At the r2SCAN meta-GGA level, Al2CuNi2 (P3m1, no. 156) shows a calculated energy gap of 0.00 eV. According to HSE06 hybrid DFT, α-diniobium carbide (Pnma, no. 62) has a calculated energy gap of 0.00 eV. Experiment gives NbC0.5 (alloy, orthorhombic) a band gap of 0 eV (a metal, no gap). According to HISS, the Ni2Cr (001) surface (I4/mmm, no. 139) (21.3 Å slab) has a calculated energy gap of 0.00 eV. At the HSE06+D3(BJ) level, a 2D sheet of Sn2NbHfS8 (Pm, no. 6) (layer number N = 1) shows a calculated energy gap of 0.00 eV. At the SCAN+rVV10 level, the TiZrMg2 (110) surface (P4mm, no. 99) (10.5 Å slab) shows a calculated energy gap of 0.00 eV. At the r²SCAN+D3(BJ) level, the Hg2MgSe3 (010) surface (Imm2, no. 44) (12.9 Å slab) shows a calculated energy gap of 1.19 eV. At the r²SCAN+rVV10 level, the Sc4ZnC2Bi (11-20) surface (P-6m2, no. 187) (5.0 Å slab) shows a calculated energy gap of 0.00 eV. According to HSE06 hybrid DFT, the (010) surface of SrAuIn (Pnma) (4.7 Å film) has a calculated energy gap of 0.00 eV.